Calculated properties

formula; symmetry; method; remark; ni at 600 K [cm^-3]; ni at 900 K [cm^-3]
AgAsTeO6; P-31c; r2SCAN + SOC; The undoped crystal's own electrons and holes change the coefficient by 10 μV/K or more up to 10¹⁸ per cm³ at 600 K and up to 10¹⁹ at 900 K, and the second set's often at heavier doping and lower temperature too. Those values, of which some even have their sign reversed, hang on the gap, and on giving electrons and holes the same relaxation time. r2SCAN usually makes a gap too narrow. HSE06 gives these bands a gap of 2.06 eV; 6e+16; 1.5e+18